DFT results

## Y2NiPdAl4 (#38)
r2SCAN meta-GGA results
EFG tensor eigenvalue Vzz for Ni: 3.04 ×10²¹ V/m²
EFG asymmetry parameter η at the Ni site: 0.30
magnitude of CQ(Ni): 11.9 MHz
highest Ni NQR frequency: 6.05 MHz
EFG tensor eigenvalue Vzz for Pd: 3.82 ×10²¹ V/m²
EFG asymmetry parameter η at the Pd site: 0.25

## ThHf2N4 (#63)
r2SCAN meta-GGA results
L*: 61
a*: 0.00
CIELAB yellow-blue coordinate b*: -1
chroma C*: 1

## La2Sc2In2O (#139)
r2SCAN meta-GGA results
atomic volume: 24.9 A^3/atom

## PbMnH2Cl8 (#12)
r²SCAN+U+rVV10 results
average Bader volume of Pb: 25.1 Å³
average Bader volume of Mn: 8.3 Å³
average Bader volume of H: 2.9 Å³
average Bader volume of Cl: 29.3 Å³

## LaAuIn (Pnma)
r2SCAN meta-GGA results
lanthanum 5d occupation number per atom: 2.1
EF-referenced center of mass of the occupied La 5d partial DOS: -2.26 eV
lanthanum 4f occupation number per atom: 0.2
EF-referenced center of mass of the occupied La 4f partial DOS: -1.55 eV
gold 5d occupation number per atom: 9.5
EF-referenced center of mass of the occupied Au 5d partial DOS: -4.77 eV

## Mg2AlSi2 (#2)
r2SCAN meta-GGA results
bare plasma frequency ωpl: 4.81 eV
rms Fermi velocity ⟨v_F²⟩^(1/2): 7.76 ×10⁵ m/s
bulk resistivity × electron mean free path: 17.9 ×10⁻¹⁶ Ω m²
minimum plasma frequency: 3.71 eV
ωp,max: 5.97 eV
resistivity–mean free path product along the best axis: 13.5 ×10⁻¹⁶ Ω m²

## Gd3Fe4CmO12 (Pm)
r²SCAN+U results
average Bader volume of Gd: 14.0 Å³
average Bader volume of Fe: 7.3 Å³
mean atomic basin volume of curium from Bader analysis: 16.1 Å³
average Bader volume of O: 12.1 Å³

## La4NiRu2 (#43)
r2SCAN meta-GGA results
E_form: -0.22 eV/atom